Simulation summary

Fe2Co3Pt3 (Fmmm)
functional: EAM (force field)
mean atomic volume: 12.4 Å³/atom

Mg$_{2}$SSe (P$\bar{4}$m2), (001)-plane biaxial strain: +2.4%
functional: PBE
static relative permittivity: 7.2

TiMoN$_{2}$ (P6$_{3}$/mmc), 4 GPa
functional: revPBE+SOC
theoretical E$_{g}$: 0.00 eV

Ge$_{3}$SnO$_{4}$, sheet
functional: HSE06
remark: doubtful
electron affinity: 2.31 eV

ScCu$_{4}$In$_{3}$O$_{8}$ (C2/m), +1.6% equibiaxial strain in (001), other strain components zero
functional: PBEsol
theoretical minimum direct energy gap: 0.499 eV

Al$_{2}$PAs (R3m)
functional: PBEsol
conduction-band effective mass: 0.32 m_e

GeSiO$_{4}$ (P$\bar{4}$2$_{1}$m)
functional: PET-OMat-S (machine-learned potential)
mean atomic volume: 8.9 Å³/atom

InGaSe$_{2}$, sheet, ε$_{xx}$ = +3.2%, other strain components zero, x ∥ shortest lattice vector
functional: HSE06@PBE
theoretical minimum direct energy gap: 2.288 eV

W$_{2}$MoS$_{3}$Se$_{3}$, sheet
functional: PBEsol
remark: doubtful
electron affinity: 3.77 eV

MnNiCl$_{4}$ (Cmmm), under +1.5% shear between [001] and [010]
functional: HSE06
highest spin moment of any atom: 4.528 Bohr magnetons

scheelite CaWO$_{4}$, (001)-plane biaxial strain: -3%
functional: revPBE
theoretical minimum direct energy gap: 4.039 eV

HfReS2Se2 (P3m1), -1.5% biaxial strain in the (0001) plane
functional: PBE+D3(BJ)
near-Fermi-level density of states (DOS, window half-width ≈ 0.2 eV): 0.573 states/eV per atom
E(ε) − E(0): 6.582 meV/atom
average in-plane stress (tensile positive): -3.262 GPa